Calculated properties

crystal & space group & system & functional & remark & result \\
\hline
second transition state of Al-Sb bond breaking during aqueous etching of AlSb with HF (modeled by the AlCl2(H2O)-SbH2 cluster) & - & 3 further explicit waters, etchant at 1 mol/L, a path on which the metal first binds the new group; at this point: Al-Sb breaks and 2 H transfers & B3LYP-D4/C-PCM & - & Al–Sb distance to the leaving group 2.802 Å; absolute value of the imaginary frequency 1179 cm⁻¹ \\
MgZn3Se4 & P-43m & P on Mg's site, an ordered alloy & G0W0@r2SCAN + r2SCAN relaxation energies & a charge may not be stable; the host's gap may be too narrow; not converged with the cell's size; not checked against measurements & double donor level (+/2+) above E_v 0.80 eV \\
4H-silicon carbide & - & technetium substituting for silicon, 4H polytype, charge 0, spin 1/2, on the quasi-cubic site of Si, about C1 symmetry, nucleus: Tc with 4 C at 1.97 to 2.04 Å, part of the defect and with the most spin & DD-PBE0 on HSE06 geometries & not checked against measurements & ⁹⁹Tc quadrupole coupling χ = eQV_zz/h -36.9 MHz \\
Mn_5/β-Si3N4(10-10) with surface NH2 and NH densities of 4.5 and 4.5 nm⁻², respectively & - & energetically preferred 3D or upright adsorption geometry & r2SCAN+rVV10 & - & shortest Mn-Mn distance in the cluster 2.58 Å; shortest adsorbate–N(surface) distance 2.17 Å; cluster net charge from Bader analysis 0.07 e; cluster-projected net spin moment, Hirshfeld scheme 13.0 μB; cluster–support adhesion energy, E_adh (gas-phase cluster fixed in the adsorbed geometry as reference, positive for binding) 2.62 eV \\
bare (10-10) face of AlN & - & C atom (bonded to H and 2 C; 3.0 Å above the adsorbate-free surface's top heavy atom) of adsorbed Pt(MeCp)Me3 (with a ligand detached from its metal), adsorbed at an areal density of 1.08/nm² & PBEsol ΔSCF on r2SCAN+rVV10 geometries & not checked against measurements; partly dissociated, with a bond stretched by over 18% & core-level C 1s binding-energy shift (relative to C bonded to H, 2 C and Pt in gaseous Pt(MeCp)Me3, 1.41, 1.43 and 2.33 Å from its heavy neighbours) -1.12 eV \\
(101)-oriented alpha-cristobalite SiO2 with a silanol number of 4.9 OH/nm2 (all single silanols) & - & reaction O-Sn(NMe2)2(OH)* + H2O → O-Sn(NMe2)(OH)2* + HNMe2 (co-reactant's ligand exchange; following O-H* + Sn(NMe2)4 → O-Sn(NMe2)3* + HNMe2 and then O-Sn(NMe2)3* + H2O → O-Sn(NMe2)2(OH)* + HNMe2; the grafted Sn is bonded to one O of the surface), 1.63 nm² surface cell & r2SCAN+rVV10 & charges from the smooth valence density & Bader atomic charge on the reacting Sn centre at the saddle point 2.34 e; Bader atomic charge on the reacting N centre at the saddle point -1.21 e \\
Cs adatom on freestanding 1H-MoS2 (monolayer) with a triple S-column vacancy around one ring & - & - & HSE06+rVV10 on r2SCAN+rVV10 geometries & not checked against measurements & trans-sheet penetration energy barrier measured from the as-landed position 5.20 eV \\
amorphous GaZnO_x (Ga/Zn = 1/2) & - & O atom (bonded to 1 Ga and 3 Zn; 3.29 Å from the defect) at an O vacancy (charge +2; the missing O was bonded to 2 Ga and 2 Zn; nearest metals Zn at 2.1 Å, Ga at 2.2 Å, Ga at 2.5 Å, Zn at 2.6 Å and Zn at 3.1 Å) & DFT-r2SCAN & such values missed their lab check; a learned potential made the glass; includes a lasting rearrangement of the glass & ¹⁷O C_Q 3.12 MHz; quadrupolar asymmetry parameter η_Q 0.54 \\
H-transfer step from adsorbed CHNH2 to the Pt(111) surface, CHNH2* → CNH2* + H* & - & - & harmonic transition-state theory on optB88-vdW//rev-vdW-DF2 & the same calculation in rev-vdW-DF2 missed its lab check on barriers & log10 of the rate constant of the forward reaction in s⁻¹ at 200 °C 7.5; log10 of the rate constant of the forward reaction in s⁻¹ at 300 °C 8.7; log10 of the rate constant of the forward reaction in s⁻¹ at 400 °C 9.6; log10 of the backward rate constant in site⁻¹ s⁻¹ at 300 °C and unit coverages 2.6 \\
polar orthorhombic Hf0.5Zr0.5O2 (space group Pca2_1) with 3.12% of the cations replaced by Zn and 3.12% by W & - & σ = 0, single SQS configuration, Hf15Zr15ZnWO64 & DFT-HSE06 & not checked against measurements & B_VRH 191 GPa; shear modulus G (VRH) 104 GPa \\
amorphous 2:3:1 indium-gallium-zinc oxide & - & O atom (bonded to 2 In and 2 Ga; 3.36 Å from the defect) at an O vacancy (charge 0; the missing O was bonded to 1 In, 1 Ga and 2 Zn; nearest metals Ga at 1.3 Å, Zn at 1.8 Å, Zn at 1.9 Å, In at 2.4 Å and In at 3.3 Å) & HSE06 on r2SCAN geometries & such values missed their lab check; a learned potential made the glass; the sign means little, as η is near 1 & ¹⁷O C_Q 2.34 MHz \\
o-phase Hf0.5Zr0.5O2(100) on an amorphous SiO2 layer & - & Zr atom (bonded to 6 O at 1.97 to 2.23 Å; 2.4 Å from the defect's centre; 3.8 Å into the orthorhombic Hf0.5Zr0.5O2 from the interface) at an O vacancy (charge +2; 5.9 Å into the orthorhombic Hf0.5Zr0.5O2 from the interface) in a stack & PBEsol ΔSCF on HSE06 geometries & atoms' shifts narrowly missed their lab check; one small model of the interface; the alloy is an ordered stand-in & Zr 3d CLS vs. the same atom with the defect absent 0.18 eV; Zr 3d chemical shift due to initial-state effects, relative to the same atom in the defect-free system 0.16 eV; final-state component of the Zr 3d CLS vs. the same atom in the defect-free cell 0.02 eV \\
amorphous InZnO_x (In/Zn = 2/1) & - & O atom (bonded to 2 In and 1 Zn; 3.63 Å from the defect) at an O vacancy holding one H (charge -1; as H on metal; the missing O was bonded to 3 In; nearest metals In at 1.7 Å, In at 2.3 Å, In at 2.5 Å, In at 3.0 Å and In at 3.0 Å) & DFT-r2SCAN & such values missed their lab check; a learned potential made the glass; the structure isn't a minimum in HSE06; it may ionize in a larger cell; metals trap two of the electrons, and in HSE06 such forms are almost never as stable as charge +1 & ¹⁷O C_Q 5.85 MHz; quadrupolar asymmetry parameter η_Q 0.39 \\
Pt(acac)2(g) + O(g) → Pt(CH3C(O)CHC(CH2)O)(acac)(g) + OH(g) & - & acac: acetylacetonate & r2SCAN-D4//ωB97X-D3(BJ) & the same calculation in ωB97M-V missed its lab check on activation energies & ΔH‡ (298 K, triplet path, vs. separated reactants) -28.5 kJ mol⁻¹ \\
TiN(111) with NH adsorbed at 100% of the lattice positions that the next N atoms would occupy & - & surface N atom (bonded to 3 Ti, and to Al of the adsorbate; level with the adsorbate-free surface's top heavy atom) beside the adsorbed product of the step N-H* + AlMe2(OiPr) → N-AlMe(OiPr)* + CH4, adsorbed at an areal density of 1.08/nm² & RPBE ΔSCF on r2SCAN+rVV10 geometries & its lab check passed, but had no case like this; an idealized termination; the product may have lower forms & N 1s BE (vs. E_F, one-point calibration to experiment) 395.90 eV; N 1s BE shift from the substrate signal -1.32 eV \\
heterostructure of SiO2 on 4H-SiC with (11-20) substrate orientation & - & C atom (bonded to 1 C at 1.56 Å and 3 Si at 1.92 to 1.95 Å; 1.7 Å from the defect's centre; 5.5 Å into the 4H-SiC from the interface) at a Si vacancy (charge +1; spin moment 1 μB; 6.8 Å into the 4H-SiC from the interface) in a stack & HSE06 ΔSCF & atoms' shifts narrowly missed their lab check; one small model of the interface; the mean of any spin-split line; atoms move off their sites & shift in the carbon 1s core-electron binding energy from its mean inside the pristine 4H-SiC 1.10 eV \\
Ru(0001) covered by a quarter monolayer of hcp-hollow O in a (2×2) structure & - & band of the Ru-O stretch of O bonded to Mo and Ru (one mode per cell) at the reacting site after the step MoO2Cl2 → MoO2Cl* + Cl*, 1.0 nm² supercell & rev-vdW-DF2 & not checked against measurements; the product may have lower forms & IR intensity per cell with the field normal to the surface 0.7 km/mol \\
baddeleyite-type hafnia & - & complex formed by fluorine substituting for oxygen and niobium substituting for hafnium, charge 0, spin 1, on the O site with 3 Hf at a mean 2.08 Å, about C1 symmetry, nucleus: Nb with 6 O at 2.09 to 2.27 Å and 1 F at 2.22 Å, part of the defect and with the most spin & PBEsol on HSE06 geometries & transition-metal guests' couplings missed their lab check; the orbital term is left out, and may be large & anisotropic hyperfine constant b of ⁹³Nb (A∥ = a + 2b) -25.0 MHz \\
amorphous 1:3:6 indium-gallium-zinc oxide & - & O atom (neighbours Ga at 1.82 Å (which has 4 O), Zn at 1.91 Å (4 O), In at 2.08 Å (4 O); 3.29 Å from the defect) at an O vacancy holding two H (charge 0; as two H on metals; the missing O was bonded to 4 Zn; nearest metals Zn at 1.8 Å, Zn at 2.1 Å, Zn at 2.4 Å, Zn at 2.8 Å and Ga at 3.4 Å) & LAK ΔSCF on r2SCAN geometries & not checked against measurements; a learned potential made the glass & ΔE_B(O 1s) with respect to the pristine-film O average 0.48 eV \\
free monolayer of h-BN & - & one impact of a neutral 15 eV Ar atom, incident along the normal, aimed at a point 0.1 Å from the highest B atom, on a line that passes 0.10 Å from B at the top and 1.38 Å from N at the top, slab at 0 K, at the moment of the greatest force on the projectile & r2SCAN+rVV10 on r2SCAN geometries & not checked against measurements; one trajectory, not a mean & potential energy V (zero for the slab at rest with the projectile far away) 8.57 eV \\
corundum (aluminum oxide) & - & complex formed by calcium substituting for aluminum and zirconium substituting for aluminum, charge +1, spin 1/2, about C1 symmetry, nucleus: Al with 6 O at 1.80 to 2.01 Å, 1.97 Å from the atom with the most spin & PBEsol on HSE06 geometries & the isotropic part lacks core polarization & ²⁷Al isotropic hyperfine coupling constant -12.6 MHz; ²⁷Al anisotropic hyperfine constant b (A∥ = a + 2b) -0.57 MHz \\
reaction Hf(N(CH3)2)3(NH2)(Cp)* → Hf(N(CH3)2)2(NH2)(Cp)* + N(CH3)2* on Hf/N-terminated HfN(100) & - & - & harmonic transition-state theory on RPBE//rev-vdW-DF2 & - & log10 of the rate constant of the forward reaction in s⁻¹ at 200 °C 10.4; log10 of the rate constant of the forward reaction in s⁻¹ at 300 °C 11.0; log10 of the rate constant of the forward reaction in s⁻¹ at 400 °C 11.3; log10 of the backward rate constant in site⁻¹ s⁻¹ at 300 °C and unit coverages -1.0 \\
am-Ga2O3 & - & O atom (bonded to 3 Ga at 1.90 to 1.98 Å), pristine, quenched model 8 & HSE06 on r2SCAN geometries & such values missed their lab check; a learned potential made the glass & ¹⁷O C_Q 5.61 MHz \\
cleavage of the Ga–P bond by H3PO4 in water for the Ga(OH)2(H2O)-PH2 cluster model of GaP & - & 3 additional explicit H₂O, etchant at 1 mol L⁻¹, path starting with binding of the new group at the metal center & ωB97M-V/C-PCM//B3LYP-D4 & this method missed its lab check; the change with temperature is unreliable; the metal has fewer neighbors than in many solids, so may react far more easily than its film; the metal may hold too few waters; ωB97M-V's barriers on metals are below measured ones & log10 of the per-bond transition state theory rate in s⁻¹ at 80 °C in 1 M etchant 2.0; log10 of the per-bond transition state theory rate in s⁻¹ at 160 °C in 1 M etchant 4.0 \\
am-In2O3 & - & In atom (bonded to 5 O; 2.54 Å from the defect) at interstitial H (charge -1; as a hydroxyl; nearest metals In at 2.5 Å, In at 2.6 Å, In at 2.8 Å, In at 2.8 Å and In at 3.0 Å) & DFT-r2SCAN & not checked against measurements; a learned potential made the glass; it may ionize in a larger cell; metals trap two of the electrons, and in HSE06 such forms are almost never as stable as charge +1; includes a lasting rearrangement of the glass; without the cell's charged background, about 0.2 eV higher per unit of positive charge; with the core hole its sign may differ & In 1s binding energy shift in the initial-state approximation, relative to the In mean in the pristine film 0.14 eV; In 1s binding energy shift without final-state effects, relative to the same atom in the absence of the defect 0.30 eV \\
molybdenum disilicide & I4/mmm & (001) cleavage through a layer of substitutional B on Si sites, C11b structure with 2.44 B atoms per nm² (equivalently 1 per 4 2D primitive cells), neutral cell, separation between planes 1.33 Å apart, both cleavage faces terminated by Si & DFT-r2SCAN & - & largest magnetic moment on any atom after complete rigid separation 0.15 μB \\
cluster of 2 Fe atoms on Ti(0001) & - & lowest-energy isomer identified, without surface reaction & DFT-PBEsol & the same calculation in r2SCAN+rVV10 missed its lab check; the program warned about an electronic state; the slab's magnetism may be an artefact; its magnetic state differs between methods & excess energy per atom relative to the bulk metal 0.44 eV; E_b/n relative to isolated gas-phase atoms (positive = bound) 5.22 eV \\
amorphous 5:1:6 indium-gallium-zinc oxide & - & Zn atom (bonded to 5 O; 3.96 Å from the defect) at an O vacancy holding two H (charge +2; as one H on metal and a hydroxyl; the missing O was bonded to 4 Zn; nearest metals Zn at 1.9 Å, Zn at 1.9 Å, Zn at 2.0 Å, Zn at 2.0 Å and Ga at 3.6 Å) & DFT-r2SCAN & such values missed their lab check; a learned potential made the glass; the sign means little, as η is near 1 & ⁶⁷Zn NMR quadrupolar coupling parameter C_Q 13.7 MHz; quadrupolar asymmetry parameter η_Q 0.99 \\
H–Si(110) (one Si–H bond per top-layer atom) & - & O atom (in C5H3F6O2; bonded to C, and to Si of the surface; accepting an H bond from O) of reacted hexafluoroacetylacetone (enol) (turned into C5H3F6O2 (with H from the slab, on Si)), adsorbed at an areal density of 0.80/nm² & r2SCAN+rVV10 & other products may be lower & internuclear distance of the oxygen-carbon bond 1.43 Å; interatomic distance of the O-Si bond (adsorbate to substrate) 1.70 Å; H-to-acceptor distance in the hydrogen bond received from oxygen 2.17 Å; vertical offset Δz from the highest non-H atom of the pre-adsorption surface 1.5 Å \\
amorphous In-Ga-Zn oxide (In:Ga:Zn = 4:1:1) & - & nearest metal to an H on metal at an O vacancy holding one H (charge -1; with two electrons trapped on metals) & DFT-r2SCAN & such values missed their lab check, which had only other elements; a learned potential made the glass; most sites may ionize in a larger cell; some sites aren't minima in HSE06; some sites include a lasting rearrangement of the glass; most sites are probably less stable than at charge +1 & ¹¹⁵In NMR quadrupolar coupling magnitude abs(C_Q), averaged over 13 In sites 271 MHz; unsigned quadrupolar coupling C_Q of the ¹¹⁵In nucleus, lowest value among 13 sites where the species is In 89 MHz; maximum magnitude of the ¹¹⁵In quadrupolar coupling constant C_Q over 13 In sites 456 MHz; variability (1 SD) in the magnitude of the ¹¹⁵In QCC (C_Q) across 13 In-occupied sites 116 MHz; average of abs(C_Q) for indium-115 over the 4 sites where it is bound to 4 O and 1 H 298 MHz; average of abs(C_Q) for indium-115 over the 8 sites where it is bound to 5 O and 1 H 243 MHz \\
aqueous Ge(OH)F2-SiH3 + F⁻ reaction (Ge–Si cleavage, SiGe cluster model) & - & associative attack at 1 molar etchant, with 3 more water molecules included explicitly & r2SCAN-D4/SMD//B3LYP-D4 & this method missed its lab check; the change with temperature is unreliable; ωB97M-V's barriers for Ge and SiGe are far above those from measured etch rates & log10 of the per-bond transition state theory rate in s⁻¹ at 80 °C in 1 M etchant -8.5 \\
amorphous In-Ga-Zn oxide (In:Ga:Zn = 2:1:3) & - & In atom (with a share of the trapped electrons; neighbours O at 2.16, 2.19, 2.25 and 2.35 Å; nearest metal Zn at 2.81 Å; 1.76 Å from the defect) at an O vacancy (charge 0; the missing O was bonded to 2 In and 2 Zn; nearest metals Zn at 1.4 Å, In at 1.8 Å, Zn at 1.9 Å, In at 2.5 Å and In at 3.5 Å) & HSE06 on r2SCAN geometries & such values missed their lab check, which had only other elements; a learned potential made the glass & QCC C_Q for In-115 -146 MHz; quadrupolar asymmetry parameter η_Q 0.41 \\